DFT results

We ran r²SCAN on InAl2As3 (Cmc2_1, No. 36) and found that its hole effective mass (harmonic mean over directions) is 0.265 m_e, its polycrystalline shear modulus in the Voigt-Reuss-Hill approximation is 38.18 GPa, its Hill-averaged Young's modulus is 96.83 GPa, its alloy formation enthalpy from the P63mc parent compounds InAs and AlAs is -0.822 meV atom⁻¹, its VRH Poisson's ratio is 0.268 and its empirical-model Hv is 5.765 GPa.
We ran r²SCAN on lukechangite-(Ce) (Ce2Na3C4O12F) (remark: doubtful: it includes the strain energy of another functional's geometry) and found that its formation energy from the elements is -2.4 eV per atom.
We ran HSE06 on neutral antisite Ca on the In sublattice (Ca_In) in SnIn2Pd4Ca (R-3m, No. 166) (32-atom supercell) and found that its electronic DOS in a window of about ±0.4 eV centered on the Fermi energy is 0.272 states/eV per atom.
We ran BLYP on Al7La6 (R-3m, No. 166) (remark: doubtful: it includes the strain energy of another functional's geometry) and found that its formation energy from the elements is -0.4 eV per atom.
We ran HISS on the (101) surface of Sc3CuAl2 (P4/mmm) (9.2 Å film) and found that its calculated band gap is 0.0 eV.
We ran r²SCAN on Mn2B (Fddd) and found that its electronic DOS in a window of about ±0.4 eV centered on the Fermi energy is 0.927 states/eV per atom.
When neutral H in an interstitial position (H_i) in TiZr2Se6 (P-3m1, No. 164) (36-atom supercell) is calculated with r²SCAN+D3(BJ), the maximum host-atom displacement is 0.247 Å.
We ran r²SCAN on Heusler InAg2Dy and found that its magnetization M is 1.2 μB/atom.
We ran PBEsol on CuLaO3 (P2_1/c, No. 14) and found that its hole effective mass (harmonic mean over directions) is 2.619 m_e, its polycrystalline shear modulus in the Voigt-Reuss-Hill approximation is 31.08 GPa, its Hill-averaged Young's modulus is 81.42 GPa, its VRH Poisson's ratio is 0.310 and its longitudinal wave velocity of the polycrystalline aggregate is 4.468 km s⁻¹.
When a neutral Hf vacancy defect (Vac_Hf) (next to 3 Se and 3 Te) in a sheet of TiHf2Se4Te2 (27-atom supercell) is calculated with HISS, the electronic DOS in a window of about ±0.4 eV centered on the Fermi energy is 0.113 states/eV per atom.
When the (010) surface of MoBiO4 (Pnc2) (8.1 Å film) is calculated with LDA, the E_vac − E_CBM is 4.8 eV.
We ran vdW-DF2 on neutral antisite Ta on the Nb sublattice (Ta_Nb) (site 1 of 2) in MoNb2TaS8 (Cm, No. 8) (24-atom supercell) and found that its electronic DOS in a window of about ±0.4 eV centered on the Fermi energy is 0.591 states/eV per atom.
We ran HSE06 on the (100) facet of Cu2TlKCl4 (I222, No. 23) (d_slab = 11.0 Å) and found that its calculated band gap is 3.8 eV.
We ran r²SCAN on Ti5Hf2C2N5 (C2/m) and found that its electronic DOS in a window of about ±0.4 eV centered on the Fermi energy is 0.324 states/eV per atom.
When P replacing S (P_S) (site 1 of 2) in ordered Hg0.5Zn0.5S (Pna2_1, No. 33) (1 out of 16) is calculated with optB88-vdW (remark: doubtful: it includes the strain energy of another functional's geometry), the substitution energy is 2.2 eV.
When the (001) facet of ordered Sr0.8Ca0.2O (I4/m, No. 87) (d_slab = 7.6 Å) is calculated with r²SCAN+D3(BJ), the E_vac − E_CBM is 0.9 eV.
When the (111) surface of La2NiGa6 (Fm-3m) (20.4 Å film) is calculated with r²SCAN, the surface energy γ is 1.2 J m-2.
We ran PBEsol on the (100) facet of ZnCdMg2Se4 (I-42m, No. 121) (d_slab = 14.8 Å) and found that its ionisation energy is 5.9 eV.
We ran HSE06 on Rh6SnPb (Cmmm) and found that its longitudinal wave velocity of the polycrystalline aggregate is 4.941 km s⁻¹, its transverse acoustic velocity v_T in polycrystalline form is 2.344 km s⁻¹ and its Debye characteristic temperature from elastic data is 316.6 K.
When a two-dimensional crystal of SbS2 (C2/m, No. 12) (number of layers: 1) is calculated with LDA, the ionisation energy is 5.6 eV.
When Co3Ir3MoNb (Amm2, No. 38) is calculated with PET-OMat-S (machine-learned potential), the alloy formation enthalpy from the P-6m2 parent compounds Mo2Ir3Co3 and Nb2Ir3Co3 is 0.839 meV atom⁻¹.
When the (0001) surface of Ag3ZnIn3 (P63/mmc) (6.7 Å film) is calculated with PET-OMAD-S (machine-learned potential), the surface energy γ is 0.8 J m-2.
We ran HSE06 on the (100) surface of MgPdAu6 (I4/mmm) (10.0 Å film) (remark: doubtful: it includes the strain energy of another functional's geometry) and found that its surface energy γ is 1.1 J m-2.
We ran PBEsol on the (100) facet of NiVSi (Pnma, No. 62) (d_slab = 8.9 Å) and found that its avg. NN distance r_NN is 2.313 Å, its slab thickness between the outermost nuclei is 8.586 Å and its smallest interatomic separation is 2.216 Å.